Relaxed structures from a DFT study of a vacancy of Ga next to interstitial H in GaSb (F-43m)

They can include metastable forms and reference structures, such as a clean host or a free molecule. Learned potentials proposed many of the starting structures, and made any amorphous part.

A periodic cell (Ga127HSb128, charge -2), relaxed in HSE06:
256
Lattice="-12.2811 12.2811 12.2811 12.2811 -12.2811 12.2811 12.2811 12.2811 -12.2811" pbc="T T T"
Sb 10.746 10.743 -10.743
Ga 9.22 9.201 -9.201
Sb 10.753 7.667 -7.667
Sb 16.878 7.656 -7.656
Sb 7.678 10.743 -7.675
Sb 13.817 10.735 -7.669
Ga 9.238 6.119 -6.119
Ga 15.432 6.065 -6.065
Ga 6.148 9.205 -6.133
Ga 12.302 9.183 -6.119
Ga 9.216 12.273 -6.133
Sb 4.609 4.602 -4.602
Sb 10.789 4.6 -4.6
Sb 13.821 7.632 -4.6
Sb 7.686 7.67 -4.604
Sb 4.606 10.745 -4.605
Sb 10.751 10.735 -4.604
Sb 7.676 13.815 -4.605
Sb 16.7 4.427 -4.427
Ga 18.33 6.085 -3.18
Ga 3.071 3.068 -3.068
Ga 9.245 3.073 -3.073
Ga 21.468 3.067 -3.067
Ga 6.149 6.139 -3.065
Ga 3.068 9.21 -3.068
Ga 9.224 9.197 -3.058
Ga 15.348 9.176 -3.073
Ga 6.142 12.279 -3.065
Ga 12.282 12.272 -3.065
Ga 3.072 15.349 -3.069
Ga 12.356 6.065 -2.989
H 16.031 2.391 -2.39
Sb 13.994 4.427 -1.721
Sb 4.609 1.535 -1.535
Sb 10.785 1.543 -1.543
Sb 23.022 1.538 -1.538
Sb 7.689 4.604 -1.539
Sb 16.877 7.636 -1.543
Sb 4.607 7.676 -1.534
Sb 10.765 7.656 -1.543
Sb 1.534 10.748 -1.533
Sb 7.679 10.742 -1.534
Sb 13.817 10.732 -1.539
Sb 4.605 13.816 -1.53
Sb 10.744 13.814 -1.534
Sb 1.538 16.883 -1.53
Sb 17.011 1.41 -1.41
Ga 12.336 3.181 -0.091
Ga 15.24 6.085 -0.091
Ga 3.075 -0.002 0.002
Ga 9.234 0.024 -0.024
Ga 15.308 -0.033 0.033
Ga 21.493 -0.001 0.001
Ga 6.149 3.077 -0.005
Ga 18.454 3.113 0.033
Ga 3.067 6.141 0
Ga 9.218 6.148 0.003
Ga 6.135 9.218 0.007
Ga 12.273 9.203 0.003
Ga 3.063 12.286 0.01
Ga 9.203 12.286 0.007
Ga 0.001 15.347 0.009
Ga 6.135 15.358 0.01
Ga 3.074 18.42 0.009
Ga 0.006 21.486 0.008
Sb 4.605 -1.539 1.539
Sb 10.747 -1.526 1.526
Sb 16.881 -1.549 1.549
Sb 1.535 1.534 1.536
Sb 7.683 1.537 1.528
Sb 19.969 1.539 1.549
Sb 13.788 1.57 1.508
Sb 4.606 4.606 1.533
Sb 10.752 4.602 1.524
Sb 16.85 4.633 1.508
Sb 1.533 7.677 1.535
Sb 7.673 7.679 1.536
Sb 13.819 7.669 1.524
Sb 10.742 10.748 1.536
Sb 4.602 10.753 1.543
Sb 1.536 13.82 1.549
Sb 7.668 13.818 1.543
Sb -1.53 16.885 1.547
Sb 4.601 16.885 1.549
Sb 1.536 19.951 1.547
Ga 15.354 3.067 3.047
Ga 3.082 -3.084 3.084
Ga 9.216 -3.062 3.062
Ga 15.352 -3.082 3.083
Ga 0.006 -0.008 3.076
Ga 6.147 0.005 3.063
Ga 12.288 0.017 3.052
Ga 18.422 -0.001 3.072
Ga -3.059 3.069 3.082
Ga 3.071 3.071 3.071
Ga 9.216 3.081 3.06
Ga -0.006 6.14 3.066
Ga 6.137 6.146 3.072
Ga 12.273 6.148 3.057
Ga 18.404 6.133 3.052
Ga 3.059 9.221 3.077
Ga 9.202 9.219 3.076
Ga 15.34 9.205 3.061
Ga -0.008 12.278 3.079
Ga 6.115 12.305 3.094
Ga 12.275 12.283 3.072
Ga -3.057 15.339 3.084
Ga 3.067 15.354 3.106
Ga 0.021 18.4 3.098
Sb 10.745 -4.603 4.603
Sb 16.89 -4.614 4.614
Sb 7.675 -1.533 4.602
Sb 13.814 -1.529 4.599
Sb -1.527 1.531 4.614
Sb 4.605 1.533 4.605
Sb 10.745 1.538 4.6
Sb 16.883 1.538 4.601
Sb 1.534 4.608 4.605
Sb 7.674 4.606 4.604
Sb 13.815 4.606 4.591
Sb 19.95 4.607 4.599
Sb -1.539 7.675 4.603
Sb 4.602 7.681 4.605
Sb 10.743 7.678 4.606
Sb 16.883 7.676 4.6
Sb 1.538 10.757 4.613
Sb 7.666 10.755 4.608
Sb -1.516 13.824 4.625
Sb 4.596 13.824 4.645
Sb 10.74 13.819 4.605
Sb -4.595 16.885 4.612
Sb 1.54 16.881 4.65
Sb 7.663 16.883 4.613
Ga 9.197 -6.133 6.134
Ga 15.351 -6.147 6.147
Ga 6.143 -3.078 6.133
Ga 12.281 -3.066 6.135
Ga 3.074 -0.009 6.143
Ga 9.212 0.002 6.135
Ga 15.353 0 6.138
Ga 0.005 3.07 6.147
Ga 6.139 3.073 6.14
Ga 12.283 3.074 6.132
Ga 18.421 3.068 6.138
Ga -3.076 6.14 6.135
Ga 3.065 6.149 6.143
Ga 9.205 6.146 6.141
Ga 15.346 6.138 6.132
Ga -0.008 9.224 6.133
Ga 6.123 9.229 6.149
Ga 12.275 9.215 6.141
Ga -3.063 12.278 6.133
Ga 9.192 12.298 6.149
Ga -6.132 15.347 6.143
Ga 2.959 12.372 6.197
Ga 0.075 15.27 6.216
Ga 6.049 15.462 6.197
Sb 4.569 10.773 7.648
Sb 7.648 13.851 7.648
Sb 10.731 -7.675 7.675
Sb 7.663 -4.612 7.679
Sb 13.813 -4.605 7.675
Sb 4.601 -1.549 7.677
Sb 10.744 -1.534 7.675
Sb 1.538 1.53 7.679
Sb 7.673 1.534 7.675
Sb 13.815 1.537 7.673
Sb -1.536 4.608 7.675
Sb 4.603 4.608 7.676
Sb 10.745 4.606 7.673
Sb 16.884 4.605 7.673
Sb -4.607 7.677 7.675
Sb 1.534 7.69 7.675
Sb 7.669 7.682 7.674
Sb 13.815 7.676 7.673
Sb -7.675 10.748 7.675
Sb -1.529 10.757 7.679
Sb 10.739 10.752 7.674
Sb -4.592 13.82 7.677
Sb 1.712 14.002 7.854
Ga 0.055 12.372 9.1
Ga 12.271 -6.143 9.207
Ga 9.2 -3.076 9.2
Ga 6.135 -0.009 9.205
Ga 12.279 0.001 9.209
Ga -3.071 3.071 9.213
Ga 3.072 3.069 9.213
Ga 9.211 3.069 9.21
Ga -6.142 6.141 9.209
Ga 0.001 6.149 9.207
Ga 6.14 6.143 9.213
Ga 12.287 6.134 9.212
Ga -9.21 9.21 9.21
Ga -3.065 9.221 9.2
Ga 3.072 9.234 9.214
Ga 9.222 9.199 9.212
Ga 6.173 12.248 9.168
Ga -6.132 12.286 9.205
Ga 12.277 12.281 9.213
Sb 13.813 -7.676 10.744
Sb 7.648 -7.648 10.711
Sb 10.74 -4.605 10.744
Sb 7.668 -1.543 10.744
Sb 4.605 1.531 10.747
Sb 10.745 1.534 10.748
Sb -4.608 4.606 10.748
Sb 1.534 4.608 10.744
Sb 7.676 4.605 10.748
Sb -7.676 7.676 10.748
Sb -1.536 7.681 10.744
Sb 4.602 7.68 10.743
Sb -10.746 10.745 10.748
Sb 7.688 10.732 10.742
Sb -4.598 10.753 10.744
Sb 1.507 10.773 10.711
Sb 10.754 7.667 10.751
Ga 12.277 -9.213 12.281
Ga 9.192 -6.149 12.264
Ga 6.115 -3.094 12.257
Ga 12.274 -3.072 12.279
Ga 3.063 -0.009 12.276
Ga 9.203 -0.007 12.277
Ga -0.002 3.073 12.281
Ga 6.142 3.065 12.283
Ga -3.07 6.146 12.279
Ga 3.071 6.143 12.281
Ga 9.216 6.133 12.289
Ga -6.134 9.218 12.277
Ga 0.007 9.229 12.265
Ga 6.14 9.209 12.282
Sb 10.739 -7.674 13.81
Sb 7.666 -4.608 13.807
Sb 4.602 -1.543 13.809
Sb 10.742 -1.536 13.815
Sb 1.534 1.534 13.815
Sb 7.679 1.534 13.82
Sb -1.537 4.606 13.816
Sb 4.606 4.605 13.817
Sb -4.606 7.679 13.815
Sb 1.533 7.682 13.81
Sb 7.678 7.675 13.819
Ga 9.202 -3.076 15.343
Ga 6.135 -0.007 15.344
Ga 0 6.146 15.347
Ga -3.081 3.081 15.358
Ga 3.068 3.069 15.352
Ga -6.138 6.148 15.36
Ga 6.148 6.133 15.358
Sb 1.533 -1.534 16.885
Sb 7.673 -1.536 16.883
Sb 4.607 1.534 16.886
Sb 1.532 4.606 16.886
Ga 6.137 -3.072 18.416
Ga 3.067 0.001 18.421
Ga -0.01 3.074 18.424
Sb 1.532 1.537 19.957

A periodic cell (Ga127HSb128, charge -2), relaxed in DD-r2SCAN (6.5% exact exchange):
256
Lattice="-12.2438 12.2438 12.2438 12.2438 -12.2438 12.2438 12.2438 12.2438 -12.2438" pbc="T T T"
Sb 10.713 10.711 -10.711
Ga 9.191 9.174 -9.174
Sb 7.654 10.711 -7.652
Sb 10.72 7.645 -7.645
Sb 16.826 7.634 -7.634
Sb 13.774 10.703 -7.647
Ga 9.209 6.101 -6.101
Ga 6.128 9.178 -6.116
Ga 12.264 9.156 -6.101
Ga 9.187 12.237 -6.116
Ga 15.384 6.048 -6.048
Sb 4.595 4.589 -4.589
Sb 10.756 4.586 -4.586
Sb 7.663 7.647 -4.591
Sb 13.779 7.609 -4.586
Sb 4.591 10.714 -4.592
Sb 10.718 10.703 -4.591
Sb 7.652 13.774 -4.592
Sb 16.659 4.421 -4.421
Ga 18.278 6.07 -3.17
Ga 3.06 3.06 -3.06
Ga 9.216 3.065 -3.064
Ga 21.403 3.059 -3.059
Ga 6.129 6.121 -3.057
Ga 15.301 9.149 -3.064
Ga 3.058 9.184 -3.06
Ga 6.122 12.243 -3.057
Ga 12.244 12.236 -3.057
Ga 3.061 15.304 -3.061
Ga 12.317 6.048 -2.981
Ga 9.195 9.171 -3.049
H 15.982 2.381 -2.382
Sb 13.944 4.42 -1.705
Sb 4.594 1.531 -1.531
Sb 10.751 1.539 -1.54
Sb 7.665 4.592 -1.535
Sb 10.731 7.634 -1.539
Sb 16.825 7.614 -1.539
Sb 4.592 7.654 -1.531
Sb 1.528 10.716 -1.53
Sb 7.654 10.711 -1.531
Sb 13.774 10.7 -1.535
Sb 4.59 13.775 -1.527
Sb 10.711 13.774 -1.531
Sb 1.532 16.833 -1.527
Sb 16.961 1.403 -1.403
Ga 12.294 3.17 -0.087
Ga 15.195 6.07 -0.087
Ga 3.065 0 0.001
Ga 9.204 0.025 -0.025
Ga 15.26 -0.032 0.033
Ga 21.427 0 0
Ga 6.13 3.068 -0.006
Ga 18.397 3.105 0.032
Ga 3.057 6.123 -0.002
Ga 9.189 6.13 0.002
Ga 6.115 9.191 0.006
Ga 12.235 9.176 0.002
Ga 3.053 12.25 0.008
Ga 9.174 12.25 0.006
Ga 0 15.301 0.008
Ga 6.115 15.312 0.008
Ga 3.064 18.365 0.008
Ga 0.005 21.422 0.007
Sb 4.591 -1.533 1.533
Sb 10.713 -1.52 1.521
Sb 16.828 -1.543 1.544
Sb 1.529 1.53 1.531
Sb 7.659 1.534 1.523
Sb 19.908 1.536 1.544
Sb 13.745 1.566 1.504
Sb 4.591 4.593 1.528
Sb 10.717 4.589 1.52
Sb 16.799 4.62 1.503
Sb 13.776 7.648 1.52
Sb 1.528 7.654 1.528
Sb 7.649 7.657 1.53
Sb 4.587 10.721 1.537
Sb 10.708 10.717 1.53
Sb 1.53 13.779 1.543
Sb 7.644 13.778 1.537
Sb -1.526 16.835 1.541
Sb 4.586 16.835 1.544
Sb 1.53 19.891 1.541
Ga 12.249 0.017 3.043
Ga 15.306 3.059 3.038
Ga 12.235 6.131 3.047
Ga 18.348 6.115 3.043
Ga 3.072 -3.073 3.073
Ga 9.187 -3.052 3.052
Ga 15.304 -3.072 3.073
Ga 0.006 -0.007 3.066
Ga 6.127 0.006 3.053
Ga 18.365 0 3.062
Ga -3.05 3.061 3.073
Ga 3.061 3.063 3.061
Ga 9.186 3.073 3.052
Ga -0.007 6.123 3.055
Ga 6.118 6.129 3.061
Ga 3.049 9.193 3.065
Ga 9.173 9.192 3.066
Ga 15.292 9.179 3.052
Ga -0.009 12.242 3.068
Ga 12.236 12.247 3.061
Ga 6.096 12.269 3.083
Ga -3.049 15.293 3.073
Ga 3.057 15.308 3.094
Ga 0.02 18.345 3.088
Sb 10.712 -4.587 4.588
Sb 16.838 -4.599 4.6
Sb 7.651 -1.527 4.587
Sb 13.771 -1.523 4.584
Sb -1.523 1.527 4.6
Sb 4.59 1.53 4.59
Sb 10.711 1.534 4.585
Sb 16.831 1.534 4.586
Sb 1.528 4.595 4.59
Sb 7.649 4.594 4.59
Sb 13.772 4.593 4.576
Sb 19.888 4.594 4.584
Sb -1.535 7.653 4.588
Sb 4.587 7.659 4.59
Sb 10.709 7.656 4.591
Sb 16.831 7.654 4.585
Sb 1.532 10.724 4.595
Sb 7.642 10.723 4.592
Sb -1.513 13.783 4.609
Sb 4.582 13.783 4.63
Sb 10.706 13.778 4.59
Sb -4.582 16.835 4.597
Sb 1.535 16.83 4.635
Sb 7.641 16.833 4.596
Ga 9.168 -6.113 6.114
Ga 15.303 -6.127 6.128
Ga 6.123 -3.068 6.114
Ga 12.242 -3.055 6.116
Ga 3.064 -0.008 6.123
Ga 9.182 0.004 6.115
Ga 15.305 0.001 6.118
Ga 0.005 3.062 6.127
Ga 6.119 3.065 6.121
Ga 12.244 3.066 6.112
Ga 18.364 3.06 6.118
Ga -3.067 6.123 6.116
Ga 3.055 6.132 6.123
Ga 9.176 6.129 6.122
Ga 15.299 6.121 6.112
Ga -0.009 9.197 6.113
Ga 6.104 9.201 6.128
Ga 12.237 9.189 6.121
Ga -3.055 12.242 6.113
Ga 9.164 12.261 6.128
Ga -6.115 15.301 6.123
Ga 2.951 12.331 6.173
Ga 0.073 15.224 6.195
Ga 6.034 15.414 6.173
Sb 13.773 1.534 7.649
Sb 10.711 4.593 7.649
Sb 16.831 4.592 7.649
Sb 13.772 7.654 7.649
Sb 4.555 10.741 7.624
Sb 7.625 13.81 7.624
Sb 10.697 -7.65 7.651
Sb 7.641 -4.595 7.654
Sb 13.77 -4.59 7.651
Sb 4.586 -1.543 7.653
Sb 10.711 -1.528 7.65
Sb 1.532 1.527 7.655
Sb 7.648 1.53 7.651
Sb -1.532 4.595 7.651
Sb 4.587 4.596 7.652
Sb -4.595 7.654 7.65
Sb 1.528 7.668 7.651
Sb 7.645 7.66 7.65
Sb -7.653 10.717 7.651
Sb -1.527 10.724 7.654
Sb 10.705 10.721 7.65
Sb -4.579 13.779 7.652
Sb 1.7 13.949 7.823
Ga 6.154 12.211 9.139
Ga 0.05 12.331 9.074
Ga 12.233 -6.123 9.178
Ga 9.172 -3.065 9.171
Ga 6.115 -0.008 9.176
Ga 12.242 0.002 9.179
Ga -3.062 3.063 9.184
Ga 3.061 3.061 9.184
Ga 9.181 3.061 9.181
Ga -6.125 6.124 9.18
Ga 0.001 6.132 9.178
Ga 6.12 6.126 9.184
Ga 12.249 6.117 9.182
Ga -9.183 9.184 9.181
Ga -3.058 9.192 9.171
Ga 3.062 9.207 9.185
Ga 9.194 9.171 9.183
Ga -6.114 12.25 9.176
Ga 12.239 12.245 9.184
Sb 10.707 -10.709 10.71
Sb 13.77 -7.651 10.71
Sb 7.624 -7.624 10.678
Sb 10.706 -4.59 10.71
Sb 7.643 -1.537 10.71
Sb 4.59 1.527 10.713
Sb 10.711 1.531 10.714
Sb -4.595 4.593 10.714
Sb 1.529 4.596 10.71
Sb 7.651 4.592 10.714
Sb 10.721 7.645 10.717
Sb -7.653 7.654 10.714
Sb -1.533 7.659 10.71
Sb 4.587 7.658 10.71
Sb -10.715 10.714 10.714
Sb -4.585 10.721 10.71
Sb 1.501 10.741 10.678
Sb 7.665 10.701 10.707
Ga 12.239 -9.184 12.243
Ga 9.164 -6.128 12.227
Ga 6.096 -3.083 12.219
Ga 12.236 -3.061 12.24
Ga 3.053 -0.008 12.238
Ga 9.174 -0.006 12.238
Ga -0.002 3.065 12.242
Ga 6.122 3.057 12.244
Ga -3.061 6.129 12.241
Ga 3.061 6.126 12.243
Ga -6.117 9.191 12.238
Ga 0.006 9.201 12.227
Ga 6.121 9.183 12.244
Ga 9.187 6.116 12.251
Sb 10.705 -7.65 13.767
Sb 7.642 -4.592 13.764
Sb 4.587 -1.537 13.766
Sb 10.708 -1.53 13.771
Sb 1.528 1.53 13.771
Sb 7.654 1.531 13.777
Sb -1.533 4.594 13.772
Sb 4.591 4.592 13.774
Sb -4.593 7.657 13.771
Sb 1.527 7.66 13.767
Sb 7.654 7.653 13.776
Ga 9.173 -3.065 15.296
Ga 6.115 -0.006 15.296
Ga -3.071 3.073 15.309
Ga 3.058 3.06 15.304
Ga -6.121 6.13 15.312
Ga -0.001 6.129 15.299
Ga 6.128 6.116 15.31
Sb 1.528 -1.528 16.834
Sb 7.648 -1.53 16.83
Sb 4.592 1.531 16.834
Sb 1.526 4.593 16.834
Ga 6.118 -3.061 18.359
Ga 3.057 0.002 18.364
Ga -0.011 3.066 18.367
Sb 1.526 1.534 19.896

A periodic cell (Ga127HSb128, charge -1, net moment 1 μB), relaxed in r2SCAN:
256
Lattice="-12.2643 12.2643 12.2643 12.2643 -12.2643 12.2643 12.2643 12.2643 -12.2643" pbc="T T T"
Ga 12.262 12.261 -9.195
Sb 10.729 7.667 -7.664
Sb 13.799 10.726 -7.663
Sb 10.727 13.798 -7.672
Ga 9.206 6.128 -6.126
Ga 15.336 6.125 -6.123
Ga 12.268 9.19 -6.126
Ga 9.191 12.265 -6.14
Sb 10.742 4.595 -4.586
Sb 16.862 4.594 -4.584
Sb 7.667 7.665 -4.602
Sb 13.801 7.654 -4.586
Sb 10.731 10.729 -4.602
Sb 7.646 13.803 -4.629
Ga 3.067 3.066 -3.066
Ga 21.451 3.074 -3.053
Ga 6.135 6.131 -3.068
Ga 9.202 9.194 -3.065
Ga 6.129 12.267 -3.088
Ga 9.185 15.328 -3.086
Ga 6.131 18.388 -3.081
Ga 9.216 3.057 -3.049
Ga 15.337 3.059 -3.032
Ga 12.286 6.11 -3.038
Ga 15.339 9.18 -3.049
Sb 10.757 1.535 -1.507
Sb 16.861 1.535 -1.487
Sb 22.991 1.534 -1.531
Sb 1.533 4.598 -1.534
Sb 7.67 4.597 -1.533
Sb 13.814 4.582 -1.484
Sb 19.915 4.592 -1.514
Sb 16.861 7.639 -1.507
Sb 4.599 7.671 -1.543
Sb 10.739 7.657 -1.529
Sb 7.663 10.733 -1.541
Sb 13.799 10.726 -1.533
Sb 4.598 13.798 -1.546
Sb 10.725 13.797 -1.543
Sb 7.664 16.861 -1.54
Sb 4.6 19.925 -1.541
Ga 3.067 0.004 0.005
Ga 21.452 0.009 0.009
Ga 6.137 3.062 0.001
Ga 3.066 6.135 -0.006
Ga 9.211 6.119 0.006
Ga 6.134 9.197 -0.005
Ga 12.277 9.185 0.006
Ga 3.069 12.265 -0.008
Ga 9.199 12.262 -0.005
Ga 6.131 15.327 -0.008
Ga 3.066 18.394 -0.005
Ga -0.002 21.463 0.002
Ga 15.256 0.063 0.069
Ga 12.361 2.974 0.079
Ga 18.333 3.14 0.069
Ga 15.422 6.035 0.079
Sb 16.859 -1.513 1.522
Sb 22.993 -1.533 1.532
Sb 1.531 1.535 1.536
Sb 7.675 1.532 1.532
Sb 19.909 1.537 1.522
Sb 4.601 4.6 1.53
Sb 10.754 4.567 1.516
Sb 13.829 7.642 1.516
Sb 1.533 7.665 1.531
Sb 7.669 7.662 1.53
Sb -1.528 10.733 1.531
Sb 4.6 10.731 1.53
Sb 10.734 10.727 1.53
Sb 1.536 13.797 1.529
Sb 7.665 13.796 1.53
Sb -1.531 16.862 1.532
Sb 4.599 16.86 1.529
Sb 1.534 19.927 1.532
Sb 13.987 1.669 1.732
Sb 16.728 4.409 1.732
Ga 12.328 0.037 2.959
Ga 18.359 6.068 2.959
Ga 12.221 6.175 3.03
Ga 21.454 -3.058 3.068
Ga 15.334 -3.044 3.061
Ga 6.137 -0.001 3.062
Ga 18.35 0.046 3.088
Ga 3.065 3.068 3.068
Ga 9.211 3.067 3.071
Ga 21.44 3.062 3.061
Ga -0.005 6.129 3.061
Ga 6.131 6.134 3.066
Ga 3.065 9.199 3.065
Ga 9.181 9.215 3.065
Ga 15.329 9.185 3.071
Ga 0.004 12.265 3.064
Ga 6.124 12.272 3.066
Ga -3.063 15.327 3.067
Ga 3.064 15.332 3.066
Ga 0 18.396 3.067
Ga 6.131 18.392 3.064
H 14.638 3.758 3.738
Sb 16.746 1.65 4.435
Sb 16.862 -4.595 4.592
Sb 7.666 -1.537 4.597
Sb 13.785 -1.516 4.581
Sb 19.915 -1.519 4.59
Sb 4.601 1.53 4.598
Sb 10.75 1.501 4.564
Sb 1.532 4.6 4.599
Sb 7.665 4.597 4.595
Sb 19.913 4.611 4.581
Sb -1.533 7.665 4.597
Sb 4.598 7.667 4.601
Sb 10.71 7.686 4.598
Sb -4.596 10.73 4.597
Sb 1.535 10.733 4.601
Sb 7.654 10.742 4.604
Sb -1.528 13.797 4.601
Sb 4.595 13.801 4.604
Sb -4.594 16.861 4.601
Sb 1.532 16.864 4.604
Sb 7.663 16.861 4.601
Sb 4.599 19.924 4.601
Sb 13.665 4.731 4.733
Ga 15.371 0.047 6.039
Ga 18.349 3.025 6.039
Ga 9.2 -6.132 6.131
Ga 15.335 -6.13 6.128
Ga 6.135 -3.069 6.132
Ga 12.275 -3.059 6.116
Ga 18.396 -3.059 6.125
Ga 3.069 -0.007 6.135
Ga 9.208 0.003 6.117
Ga -0.003 3.061 6.128
Ga 6.132 3.066 6.131
Ga -3.074 6.121 6.116
Ga 3.063 6.135 6.134
Ga 9.19 6.135 6.132
Ga -0.001 9.196 6.131
Ga 6.124 9.205 6.14
Ga 12.261 9.206 6.132
Ga -3.064 12.261 6.132
Ga 3.063 12.267 6.141
Ga 9.191 12.272 6.14
Ga -6.126 15.327 6.135
Ga 0.006 15.325 6.141
Ga 6.129 15.333 6.141
Ga 12.215 3.027 6.162
Ga 15.369 6.181 6.162
Sb 16.857 -1.514 7.635
Sb 13.816 1.516 7.643
Sb 16.88 4.58 7.643
Sb 10.727 -7.667 7.669
Sb 7.666 -4.602 7.666
Sb 13.798 -4.598 7.658
Sb 4.6 -1.543 7.672
Sb 10.735 -1.535 7.656
Sb 1.534 1.531 7.663
Sb 7.669 1.53 7.658
Sb -1.535 4.598 7.658
Sb 4.598 4.599 7.664
Sb 10.71 4.597 7.678
Sb -4.598 7.661 7.656
Sb 1.534 7.669 7.669
Sb 7.661 7.669 7.668
Sb 13.799 7.686 7.678
Sb -1.531 10.73 7.666
Sb 4.597 10.738 7.678
Sb 10.728 10.735 7.668
Sb -4.59 13.796 7.672
Sb 1.538 13.799 7.68
Sb 7.658 13.799 7.678
Sb -7.663 16.862 7.663
Ga 6.136 -6.133 9.209
Ga 12.267 -6.131 9.193
Ga 9.202 -3.064 9.193
Ga 15.332 -3.054 9.178
Ga 0.001 -0.003 9.196
Ga 6.136 -0.001 9.194
Ga 12.272 0.001 9.183
Ga 3.066 3.064 9.198
Ga 9.183 3.065 9.209
Ga 15.327 3.069 9.177
Ga -0.002 6.129 9.193
Ga 6.126 6.135 9.201
Ga 12.264 6.132 9.195
Ga -9.197 9.213 9.209
Ga -3.068 9.194 9.193
Ga 3.057 9.21 9.212
Ga 9.192 9.204 9.204
Ga -6.132 12.26 9.194
Ga 0 12.26 9.21
Ga 6.114 12.282 9.225
Sb 10.735 -4.599 10.727
Sb 7.667 -1.533 10.728
Sb 13.799 -1.533 10.725
Sb 4.6 1.53 10.73
Sb 10.735 1.532 10.724
Sb 1.534 4.599 10.73
Sb 7.656 4.601 10.739
Sb 13.799 4.597 10.724
Sb -1.533 7.661 10.727
Sb 4.598 7.669 10.733
Sb 10.73 7.666 10.729
Sb -10.734 10.74 10.739
Sb -4.6 10.729 10.728
Sb 7.662 10.735 10.736
Sb -7.663 13.796 10.73
Sb 1.54 10.746 10.75
Ga 12.259 -9.196 12.266
Ga 9.194 -6.129 12.257
Ga 6.138 -3.075 12.259
Ga 12.266 -3.066 12.259
Ga 3.069 -0.005 12.266
Ga 9.203 0 12.259
Ga -0.004 3.066 12.259
Ga 6.127 3.065 12.27
Ga 12.266 3.065 12.259
Ga -3.067 6.13 12.259
Ga 3.064 6.137 12.266
Ga 9.198 6.133 12.266
Ga -6.132 9.193 12.259
Ga -0.004 9.202 12.257
Ga 6.122 9.208 12.273
Ga -3.058 12.258 12.259
Sb 10.723 -7.667 13.797
Sb 7.67 -4.598 13.796
Sb 4.6 -1.543 13.797
Sb 1.532 1.531 13.794
Sb 7.667 1.531 13.796
Sb -1.533 4.598 13.796
Sb 4.597 4.6 13.801
Sb -4.602 7.66 13.795
Sb 1.535 7.673 13.797
Sb 7.664 7.667 13.796
Sb -7.664 10.729 13.796
Sb -1.535 10.726 13.796
Ga 9.2 -3.068 15.323
Ga -0.002 0 15.33
Ga 6.133 -0.006 15.326
Ga -3.068 3.067 15.33
Ga 3.064 3.066 15.332
Ga 0.003 6.137 15.325
Ga 6.135 6.134 15.333
Ga -9.196 9.194 15.331
Ga -3.065 9.196 15.323
Sb 4.63 -4.618 16.828
Sb 1.534 -1.534 16.86
Sb -1.536 1.533 16.865
Sb 4.602 1.531 16.862
Sb 1.531 4.6 16.864
Sb -1.533 7.665 16.861
Ga 6.129 -3.077 18.381
Ga 3.066 -0.001 18.395
Ga -0.003 3.069 18.399
Sb 4.601 -1.537 19.922
Sb 1.533 1.533 19.929
Ga -0.003 0.005 21.465
